{"formula": "ZnO(10-10)-supported Ni_6 (clean surface, wurtzite phase)", "case": "lowest-energy structure lying parallel to the surface", "xc": "r2SCAN+rVV10", "shortest Ni-Ni distance within the cluster [Å]": 2.30, "shortest distance to a surface O atom [Å]": 1.86, "net Bader charge on the cluster [e]": 0.73, "net Hirshfeld spin moment on the cluster [μB]": 6.0, "adhesion energy against the free cluster frozen in this shape (positive if bound) [eV]": 7.91}
{"formula": "reaction Si₃H₈* → SiH₃SiHSiH₃* + H* on Si-terminated PtSi(011) (axes b < a < c) precovered with 6.3 Cl per nm²", "case": "surface cell area 1.58 nm²", "xc": "RPBE//rev-vdW-DF2", "remark": "the surface itself rearranges", "reverse activation barrier from the separately adsorbed products [eV]": 0.55, "energy of the transition state relative to the gas-phase reactant [eV]": 2.08}
{"formula": "the gas-phase ligand exchange WH2Cl3 + BH3 → WH3Cl2 + BH2Cl", "xc": "collision-limit rate theory on ωB97M-V//ωB97X-D3(BJ)", "remark": "not checked against measurements; no saddle was found, and the real rate may be far lower; a structure keeps a stray imaginary mode; strong spin-orbit coupling is left out", "log10 of an upper bound on the reaction probability per collision (100 °C, high-pressure limit)": -0.5, "log10 of an upper bound on the reaction probability per collision (200 °C, high-pressure limit)": -0.4, "log10 of an upper bound on the reaction probability per collision (300 °C, high-pressure limit)": -0.4, "log10 of an upper bound on the reaction probability per collision (400 °C, high-pressure limit)": -0.3}
{"formula": "nitrogen-on-oxygen substitutional defect in amorphous indium-gallium-zinc oxide (In:Ga:Zn molar ratio of 2:2:1)", "case": "O site, first coordination shell in the undefected structure: 2 Ga (1.86, 1.92 Å) + 1 In (2.17 Å)", "xc": "HISS", "remark": "a learned potential made the glass; not checked against measurements, and a related check on crystals missed; a single hole may be bound too weakly; one site in one model", "transition level below conduction band (+1/0) [eV]": 1.62, "transition level above valence band (+1/0) [eV]": 1.81}
{"formula": "ZnF₂(110) + 1 ZnF₂ unit", "case": "reaction Zn(OCH3)* + F* + CH3OH(g) → Zn(OCH3)2* + HF(g) at the added Zn atom (originally bonded to 5 F), 1.65 nm² surface cell", "xc": "RPBE//r2SCAN+rVV10", "remark": "not checked against measurements", "reaction energy of the ligand's uptake [eV]": 0.46}
{"formula": "initially bare 4H-SiC(11-20), after adsorbing 0.9 O per nm²", "case": "1.07 nm² cell", "xc": "r2SCAN+rVV10", "remark": "a rebuilt layer, which a real surface needn't reach; from a provisional projection; this coverage is unstable against its neighbours, or a lower structure was missed", "mean ICOHP of the intact back bonds to C before the modification (surface Si bonded to 1 O of the added atoms) [eV]": -7.78, "mean ICOHP of the intact back bonds to C after the modification (surface Si bonded to 1 O of the added atoms) [eV]": -7.32}
{"formula": "RuCp2 adsorbed on bare diamond(100), with symmetric dimers (2×1)", "case": "coverage 0.99 per nm², intact", "xc": "r2SCAN+rVV10", "remark": "partly dissociated, with a bond stretched by over 18%; at best metastable, as a reacted form is lower in r2SCAN+rVV10", "shortest bond from adsorbate Ru to surface C [Å]": 2.12, "shortest bond from adsorbate C to surface C [Å]": 1.49, "largest change in Ru-C bond length on adsorption [Å]": 2.152, "largest change in C-C bond length on adsorption [Å]": 0.159, "largest change in C-H bond length on adsorption [Å]": 0.095}
{"formula": "the reaction SiH3Cl* → SiH3* + Cl* on Ni-terminated δ-Ni2Si(100) (axes b < a < c) precovered with 5.7 CO per nm²", "case": "1.05 nm² cell", "xc": "harmonic transition-state theory on RPBE//rev-vdW-DF2", "remark": "the barrier may be too high, as the path starts above the reactants' lowest state; the layer rearranges into a higher form than its reference, and a lower one may exist; no saddle was found on the path", "log10 of the reaction probability per collision from the gas (300 °C, if the layer doesn't block it)": -10.6}
{"formula": "MoO(OH)Br2 adsorbed on Mo/Si-terminated tetragonal MoSi2(110)", "xc": "r2SCAN+rVV10//rev-vdW-DF2", "remark": "the same calculation in rev-vdW-DF2 missed its lab check", "formation energy (against Mo(s), HBr(g), H2O(g) and H2(g)) [eV]": -4.97}
{"formula": "HCOOH* → CHOH* + O* on Ru(10-15) at a p-cymene precoverage of 0.6 nm⁻²", "case": "1.69 nm² cell, cymene: p-cymene", "xc": "harmonic transition-state theory on rev-vdW-DF2", "remark": "this method missed its lab check on clean surfaces' barriers; an adsorbed state may be short-lived; the barrier may be far too high, as the path may not begin at the reactant's lowest pose; the search may have missed a lower arrangement of the layer", "log10 of the forward rate constant in s⁻¹ (200 °C)": 3.9, "log10 of the forward rate constant in s⁻¹ (300 °C)": 5.5, "log10 of the forward rate constant in s⁻¹ (400 °C)": 6.6}
{"formula": "Al(CH₂CHCH₂)(N(CH₃)₂)* → Al(CH₂CHCH₂)* + N(CH₃)₂* on the Al-terminated Ni₂Al₃(10-11) surface", "xc": "optB88-vdW//rev-vdW-DF2", "remark": "the same calculation in rev-vdW-DF2 missed its lab check", "activation barrier from the adsorbed reactant [eV]": 0.82}
{"formula": "transition structure for gas-phase silyl-group transfer between SnCl₄ and Si₂Cl₆ to form Sn(SiCl₃)Cl₃ and SiCl₄", "case": "singlet PES", "xc": "ωB97X-D3(BJ)", "Si-Cl distance (forming bond) [Å]": 2.28, "Si-Cl Mayer bond order (forming bond)": 0.76}